We ran r2SCAN on a Ga atom (bonded to 4 O; 2.70 Å from the defect) at an O vacancy holding one H (charge -1; as H on metal; the missing O was bonded to 3 Ga; nearest metals Ga at 1.8 Å, Ga at 1.8 Å, Ga at 1.9 Å, Zn at 3.6 Å and Ga at 3.6 Å) in gallium zinc oxide (amorphous, 5 Ga per 1 Zn) (remark: not checked against measurements; a learned potential made the glass; metals trap two of the electrons; without the cell's charged background, about 0.2 eV higher per unit of positive charge; with the core hole its sign may differ) and found that its Ga 1s binding energy shift in the initial-state approximation, relative to the Ga mean in the pristine film is -0.37 eV and its initial-state Ga 1s core-level binding energy shift relative to the same atom in the defect-free structure is -0.36 eV.
We ran r2SCAN on a Ga atom (bonded to 5 O; to 4 O without the defect; 2.85 Å from the defect) at interstitial H (charge -1; as H on metal; nearest metals Zn at 1.7 Å, Ga at 1.7 Å, Ga at 2.8 Å, Ga at 3.0 Å and Ga at 3.4 Å) in gallium zinc oxide (amorphous, 2 Ga per 1 Zn) (remark: not checked against measurements; a learned potential made the glass; usually not the lowest form at this charge; without the cell's charged background, about 0.2 eV higher per unit of positive charge; with the core hole its sign may differ) and found that its Ga 1s binding energy shift in the initial-state approximation, relative to the Ga mean in the pristine film is 0.55 eV and its initial-state Ga 1s core-level binding energy shift relative to the same atom in the defect-free structure is 0.24 eV.
When a Ga atom (bonded to 4 O; 3.78 Å from the defect) at an O vacancy holding one H (charge -1; as H on metal; the missing O was bonded to 1 In, 2 Ga and 1 Zn; nearest metals Zn at 2.1 Å, In at 2.2 Å, Ga at 2.2 Å, Ga at 2.8 Å and Zn at 3.1 Å) in amorphous In-Ga-Zn oxide (In:Ga:Zn = 1:4:1) is calculated with r2SCAN (remark: not checked against measurements; a learned potential made the glass; it may ionize in a larger cell; metals trap two of the electrons, and in HSE06 such forms are almost never as stable as charge +1; without the cell's charged background, about 0.2 eV higher per unit of positive charge; with the core hole its sign may differ), the Ga 1s binding energy shift in the initial-state approximation, relative to the Ga mean in the pristine film is -0.09 eV and the initial-state Ga 1s core-level binding energy shift relative to the same atom in the defect-free structure is 0.09 eV.
When a Ga atom (bonded to 4 O; 3.57 Å from the defect) at an O vacancy (charge 0; the missing O was bonded to 1 Ga and 3 Zn; nearest metals Zn at 1.4 Å, Zn at 1.8 Å, Zn at 2.1 Å, Ga at 2.2 Å and Ga at 3.5 Å) in amorphous Ga-Zn oxide (Ga:Zn = 1:1) is calculated with r2SCAN (remark: not checked against measurements; a learned potential made the glass; with the core hole its sign may differ), the Ga 1s binding energy shift in the initial-state approximation, relative to the Ga mean in the pristine film is 0.06 eV and the initial-state Ga 1s core-level binding energy shift relative to the same atom in the defect-free structure is -0.08 eV.
We ran r2SCAN on a Ga atom (bonded to 4 O; 2.87 Å from the defect) at an O vacancy holding one H (charge +1; as H on metal; the missing O was bonded to 1 In and 2 Ga; nearest metals Ga at 1.6 Å, In at 2.3 Å, Ga at 2.7 Å, Ga at 2.9 Å and Ga at 3.2 Å) in indium gallium oxide (amorphous, 1 In per 5 Ga) (remark: not checked against measurements; a learned potential made the glass; includes a lasting rearrangement of the glass; without the cell's charged background, about 0.2 eV higher per unit of positive charge; with the core hole its sign may differ) and found that its Ga 1s binding energy shift in the initial-state approximation, relative to the Ga mean in the pristine film is 0.16 eV and its initial-state Ga 1s core-level binding energy shift relative to the same atom in the defect-free structure is 0.38 eV.
We ran r2SCAN on a Ga atom (bonded to 4 O; 2.49 Å from the defect) at interstitial H (charge -1; as H on metal; nearest metals In at 1.8 Å, Ga at 2.3 Å, Ga at 2.5 Å, In at 3.0 Å and In at 3.1 Å) in indium gallium oxide (amorphous, 1 In per 2 Ga) (remark: not checked against measurements; a learned potential made the glass; usually not the lowest form at this charge; without the cell's charged background, about 0.2 eV higher per unit of positive charge; with the core hole its sign may differ) and found that its Ga 1s binding energy shift in the initial-state approximation, relative to the Ga mean in the pristine film is -0.01 eV and its initial-state Ga 1s core-level binding energy shift relative to the same atom in the defect-free structure is -0.09 eV.